Calculations on a 2-atom Mo cluster on a free monolayer of MoS2, with one top S in 16 missing (unreacted with the surface) with rev-vdW-DF2 (remark: the same calculation in r2SCAN+rVV10 missed its lab check; only one of the forms has an atom in the vacancy; rests on an intact structure that is metastable against reacting with the surface; the flat form isn't level) yield an energy of the heaped or upright form less the flat-lying form of 2.93 eV.
Calculations on Ru_3 cluster on the clean m-HfO2(-111) surface (not reacted with the substrate) with DFT (PBEsol) (remark: the same calculation in r2SCAN+rVV10 missed its lab check; the flat form isn't level) yield an energy of the heaped or upright form less the flat-lying form of 0.48 eV.
With DFT (PBEsol), we obtain for a 4-atom Cu cluster on Ru(0001), with a full layer of H in fcc hollows (not reacted with the substrate) (remark: the same calculation in r2SCAN+rVV10 missed its lab check; rests on an intact structure that is metastable against reacting with the surface) an energy of the heaped or upright form less the flat-lying form of -0.03 eV.
With HSE06+D3(BJ)//r2SCAN+rVV10, we obtain for a 4-atom copper cluster adsorbed on the (2×1)-reconstructed Si(100) surface passivated by one OH and one H per dimer, with all OH aligned on one side of the row (not reacted with the substrate) (remark: the same calculation in r2SCAN+rVV10 missed its lab check; an atom lies within the surface; may include a change of the surface itself; rests on an intact structure that is metastable against reacting with the surface; the flat form isn't level) an energy of the heaped or upright form less the flat-lying form of -0.05 eV.
With DFT (PBEsol), we obtain for a 2-atom Pt cluster on TiN(111), with a full layer of O in the places of the next N (unreacted with the surface) (remark: the same calculation in r2SCAN+rVV10 missed its lab check; rests on an intact structure that is metastable against reacting with the surface; the heaped form may be barely stable, or a saddle; an idealized termination) an energy of the heaped or upright form less the flat-lying form of 0.12 eV.
Calculations on a 6-atom Mo cluster on bare rutile TiO2(110) (unreacted with the surface) with rev-vdW-DF2 (remark: the same calculation in r2SCAN+rVV10 missed its lab check; depends on the slab's thickness) yield an energy of the heaped or upright form less the flat-lying form of -1.44 eV.
Calculations on Rh_2 cluster on the clean ZrN(100) surface (not reacted with the substrate) with DFT (PBEsol) (remark: the same calculation in r2SCAN+rVV10 missed its lab check) yield an energy of the heaped or upright form less the flat-lying form of 2.49 eV.
With DFT (PBEsol), we obtain for rhodium cluster containing 3 atoms, supported on platinum(111) (not reacted with the substrate) (remark: the same calculation in r2SCAN+rVV10 missed its lab check; the heaped form may be barely stable, or a saddle; its magnetic state differs between methods) an energy of the heaped or upright form less the flat-lying form of 1.90 eV.
Calculations on a 3-atom Cu cluster on Cu(111) (unreacted with the surface) with DFT (PBEsol) (remark: the same calculation in r2SCAN+rVV10 missed its lab check) yield an energy of the heaped or upright form less the flat-lying form of 1.12 eV.
With RPBE, we obtain for silver cluster containing 3 atoms, supported on tungsten(110) (not reacted with the substrate) (remark: the same calculation in r2SCAN+rVV10 missed its lab check; the heaped form may be barely stable, or a saddle) an energy of the heaped or upright form less the flat-lying form of 1.00 eV.
With RPBE, we obtain for copper cluster containing 5 atoms, supported on cobalt(0001) (not reacted with the substrate) (remark: the same calculation in r2SCAN+rVV10 missed its lab check) an energy of the heaped or upright form less the flat-lying form of 0.49 eV.
Calculations on Mn_3 cluster on the clean AlN(10-10) surface (not reacted with the substrate) with DFT (PBEsol) (remark: the same calculation in r2SCAN+rVV10 missed its lab check; the heaped form may be barely stable, or a saddle; the flat form isn't level) yield an energy of the heaped or upright form less the flat-lying form of 0.48 eV.